Computed values

At the rev-vdW-DF2 level, a sheet of triclinic ReSSe [P-1] (1 layer) shows an ionization potential of 5.39 eV.
According to PBE, the (100) surface of LaPt2GeSi [P4/nmm] (8.7 Å film) has a γ$_{surf}$ of 1.09 J m⁻².
According to PBEsol, a (111)-oriented face-centered cubic Ag surface (4.7 Å film) has a mean nearest-neighbour distance of 2.836 angstrom, a vertical distance between the film's topmost and bottommost nuclei of 2.304 angstrom and a minimum atomic pair distance r$_{min}$ of 2.836 angstrom.
According to MS2, Bi at the S position (Bi$_\text{S}$) (site 1 of 3) in trigonal SnTi$_{2}$S$_{6}$ [P-3m1] (16.7% Bi) (remark: doubtful) has a total spin magnetic moment of the cell of 0.144 μB and a maximum local spin moment of 0.103 μB.
At the PBEsol level, the (110) surface of V2CN [P4/mmm] (4.1 Å film) shows a work function Φ of 3.85 eV.
At the WC level, the (110) surface of zinc-blende SnC [F-43m] (8.9 Å film, hydrogen-capped) shows an ionization potential of 4.45 eV.
According to PBE, Cl at the B position (Cl$_\text{B}$) in rhombohedral ZrTaB$_{2}$ [R-3m] (25% Cl) has a density of electronic states g(E) within roughly 0.4 eV on either side of the Fermi level of 0.487 states/eV per atom.
According to LDA, a sheet of trigonal WSSe [P-3m1] (2 layers) has a cleavage energy E$_{cl}$ of 0.21 J m⁻².
At the rev-vdW-DF2 level, a sheet of ε-GaTe [P-6m2] (2 layers) (remark: doubtful) shows an E$_{vac}$ − E$_{CBM}$ of 4.20 eV.
At the PBE+D3(BJ) level, a sheet of rhombohedral CeLaTeI$_{2}$ [R3m] (2 layers) shows a cleavage energy E$_{cl}$ of 0.25 J m⁻².
At the PBEsol level, trigonal PtCrSb$_{2}$ [P-3m1] shows a c$_{12}$ of 76.69 GPa, a c$_{13}$ of 76.86 GPa, a c$_{33}$ of 188.5 GPa, a c$_{44}$ of 43.76 GPa, a maximum local spin moment of 2.860 μB and a VRH Poisson's ratio of 0.332.
At the r2SCAN+D4 level, a sheet of monoclinic Bi$_{3}$SbTe$_{6}$ [Cm] (3 layers) shows a hole conductivity effective mass (directional harmonic mean) of 0.455 m_e.
At the r2SCAN+rVV10 level, Hf2Ti2NbN5 [Imm2] (remark: doubtful: it includes the strain energy of another functional's geometry) shows a formation enthalpy of -1.86 eV/atom.
At the PBEsol level, S substituting for N (next to 4 Mo and 2 Nb) in NbMoN2 [Imm2] (6.25% S) shows a density of electronic states g(E) within roughly 0.4 eV on either side of the Fermi level of 0.421 states/eV per atom.
According to LDA, Fe2AsCl [P4mm] has a density of electronic states g(E) within roughly 0.2 eV on either side of the Fermi level of 0.565 states/eV per atom, an average electron speed at the Fermi level of 2.622 10⁵ m/s, a near-E$_{F}$ spin polarization of -1.24 % and a maximum local spin moment of 2.192 μB.
According to PBEsol, trigonal Si$_{3}$CGe$_{2}$ [P3m1] has a formation enthalpy of 0.34 eV/atom.